Computed values

| Formula | Symmetry | Case | Theory | Remark | Result |
|---|---|---|---|---|---|
| CsCrP2S7 | C2 | As substituting for S (site 1 of 4), 1 in 28 | PBEsol+DMFT | - | largest local d moment surviving at long times in the paramagnet 3.149 μB; instantaneous d-shell moment (maximum over sites) 3.351 μB |
| mitrofanovite Pt$_3$Te$_4$ | - | I incorporated on the Te sublattice (ITe) (site 2 of 2), substitution level 1/16 | r2SCAN | doubtful: it includes the strain energy of another functional's geometry | ΔE$_{sub}$ 0.6 eV |
| Mg$_4$ZnS$_4$Se | Cm | - | PBEsol | - | electron effective mass 0.20 m_e |
| Rb$_2$Te$_5$(110) | C2/m | slab thickness = 13.5 Å | HSE06 | - | ionization energy 4.0 eV |
| Ni2AgSn | Ama2 | (100) surface, 6.6 Å film | PBEsol | - | DOS within ~0.2 eV of E$_F$ 0.717 states/eV per atom |
| VB$_2$F$_8$ | C2/m | O incorporated on the F sublattice (O$_{F}$) (site 3 of 3), 12.5% O substitution | rVV10 | - | total spin moment m$_s$ of the cell 2 μB; maximum local spin moment 1.541 μB |
| Mn$_6$Co$_5$Pt | Immm | neutral vacant Mn site (VMn) (next to 7 Co, 6 Mn and 1 Pt), 24 atoms/cell | HSE06 | - | DOS within ~0.4 eV of E$_F$ 0.279 states/eV per atom; spin polarization ratio near the Fermi energy -22.90 %; total spin moment m$_s$ of the cell 58.38 μB; maximum local spin moment 3.720 μB |
| InAu$_2$Sb | Pmmn | - | MACE-MPA-0 (machine-learned potential) | - | ΔE$_f$ -0.1 eV/atom |